{"formula": "NiCo2Fe3", "sg": "P4mm, no. 99", "xc": "PET-OMat-S (machine-learned potential)", "elastic stiffness coefficient c11 [GPa]": 265.5, "elastic stiffness coefficient c12 [GPa]": 62.07, "elastic stiffness coefficient c13 [GPa]": 117.1, "elastic stiffness coefficient c33 [GPa]": 217.7, "elastic stiffness coefficient c44 [GPa]": 64.77}
{"formula": "rock-salt LaTe", "sg": "Fm-3m, no. 225", "xc": "PET-MAD-S 1.6 (machine-learned potential)", "elastic stiffness coefficient c11 [GPa]": 142.1, "elastic stiffness coefficient c12 [GPa]": 17.78, "elastic stiffness coefficient c44 [GPa]": -0.47}
{"formula": "GaAuSe2", "sg": "P4_2/m, no. 84", "xc": "SevenNet-0 (machine-learned potential)", "elastic stiffness coefficient c11 [GPa]": 6.95, "elastic stiffness coefficient c12 [GPa]": -2.64, "elastic stiffness coefficient c13 [GPa]": 1.76, "elastic stiffness coefficient c33 [GPa]": 31.97, "elastic stiffness coefficient c44 [GPa]": 1.61}
{"formula": "HgNaPS4", "sg": "I-4, no. 82", "xc": "PBEsol", "remark": "doubtful: the cell is unstable against strain in DFT", "elastic stiffness coefficient c11 [GPa]": 31.17, "elastic stiffness coefficient c12 [GPa]": 18.29, "elastic stiffness coefficient c13 [GPa]": 21.81, "elastic stiffness coefficient c33 [GPa]": 28.20, "elastic stiffness coefficient c44 [GPa]": -33.13}
{"formula": "ZrFe4Ge2", "sg": "P42/mnm", "xc": "r2SCAN", "remark": "doubtful", "elastic stiffness coefficient c11 [GPa]": 97.02, "elastic stiffness coefficient c12 [GPa]": 163.8, "elastic stiffness coefficient c13 [GPa]": 136.2, "elastic stiffness coefficient c33 [GPa]": 194.2, "elastic stiffness coefficient c44 [GPa]": -65.78, "frequency of the highest optical mode at Γ in the computed cell [cm-1]": 320.6}
{"formula": "AlLiS2", "sg": "R3m, no. 160", "xc": "PBEsol", "elastic stiffness coefficient c11 [GPa]": 137.9, "elastic stiffness coefficient c12 [GPa]": 45.11, "elastic stiffness coefficient c13 [GPa]": 20.94, "elastic stiffness coefficient c33 [GPa]": 131.6, "elastic stiffness coefficient c44 [GPa]": -0.02}
{"formula": "Al3Au4", "sg": "I4/mmm, no. 139", "xc": "EAM (force field)", "remark": "doubtful: it relaxed to a cell whose proportions differ from the given one's by over 8%", "elastic stiffness coefficient c11 [GPa]": 105.3, "elastic stiffness coefficient c12 [GPa]": 118.4, "elastic stiffness coefficient c13 [GPa]": 95.47, "elastic stiffness coefficient c33 [GPa]": 119.2, "elastic stiffness coefficient c44 [GPa]": 28.94}
{"formula": "Al2CuAu4Mg", "sg": "R-3m, no. 166", "xc": "EAM (force field)", "elastic stiffness coefficient c11 [GPa]": 143.2, "elastic stiffness coefficient c12 [GPa]": 90.27, "elastic stiffness coefficient c13 [GPa]": 72.20, "elastic stiffness coefficient c33 [GPa]": 139.3, "elastic stiffness coefficient c44 [GPa]": 4.98}
{"formula": "Ga2Sc2La", "sg": "I4/mmm, no. 139", "xc": "PET-OMAD-S (machine-learned potential)", "elastic stiffness coefficient c11 [GPa]": 56.93, "elastic stiffness coefficient c12 [GPa]": 69.82, "elastic stiffness coefficient c13 [GPa]": 46.24, "elastic stiffness coefficient c33 [GPa]": 102.1, "elastic stiffness coefficient c44 [GPa]": 19.88}
{"formula": "MoNb2Ti", "sg": "F-43m, no. 216", "xc": "PET-OMat-S (machine-learned potential)", "elastic stiffness coefficient c11 [GPa]": 215.3, "elastic stiffness coefficient c12 [GPa]": 142.2, "elastic stiffness coefficient c44 [GPa]": -2.91}
{"formula": "GaY6As2", "sg": "P-62m, no. 189", "xc": "PBEsol", "remark": "doubtful: the cell is unstable against strain in DFT", "elastic stiffness coefficient c11 [GPa]": 59.40, "elastic stiffness coefficient c12 [GPa]": 109.8, "elastic stiffness coefficient c13 [GPa]": 40.88, "elastic stiffness coefficient c33 [GPa]": 90.97, "elastic stiffness coefficient c44 [GPa]": 41.70}
{"formula": "Ga2Fe3Nb", "sg": "P-3m1, no. 164", "xc": "r2SCAN", "remark": "doubtful", "elastic stiffness coefficient c11 [GPa]": 237.5, "elastic stiffness coefficient c12 [GPa]": 98.23, "elastic stiffness coefficient c13 [GPa]": 59.06, "elastic stiffness coefficient c33 [GPa]": 281.0, "elastic stiffness coefficient c44 [GPa]": -11.62}
{"formula": "ZrRh5In4", "sg": "P4/mmm", "xc": "PBEsol", "remark": "doubtful: the cell is unstable against strain in DFT", "elastic stiffness coefficient c11 [GPa]": 168.9, "elastic stiffness coefficient c12 [GPa]": 225.8, "elastic stiffness coefficient c13 [GPa]": 130.2, "elastic stiffness coefficient c33 [GPa]": 262.0, "elastic stiffness coefficient c44 [GPa]": 77.47}
{"formula": "MnCrVTi", "sg": "P4mm, no. 99", "xc": "SevenNet-0 (machine-learned potential)", "elastic stiffness coefficient c11 [GPa]": 217.4, "elastic stiffness coefficient c12 [GPa]": 80.51, "elastic stiffness coefficient c13 [GPa]": 82.47, "elastic stiffness coefficient c33 [GPa]": 232.3, "elastic stiffness coefficient c44 [GPa]": -805.6}
{"formula": "Al3CuAg", "sg": "P-3m1, no. 164", "xc": "EAM (force field)", "elastic stiffness coefficient c11 [GPa]": 30.17, "elastic stiffness coefficient c12 [GPa]": 116.5, "elastic stiffness coefficient c13 [GPa]": 59.83, "elastic stiffness coefficient c33 [GPa]": 64.30, "elastic stiffness coefficient c44 [GPa]": -8.16}
{"formula": "CuMgAs", "sg": "P3m1, no. 156", "xc": "MACE-MPA-0 (machine-learned potential)", "elastic stiffness coefficient c11 [GPa]": 120.2, "elastic stiffness coefficient c12 [GPa]": 61.38, "elastic stiffness coefficient c13 [GPa]": 32.04, "elastic stiffness coefficient c33 [GPa]": 89.63, "elastic stiffness coefficient c44 [GPa]": -11.55}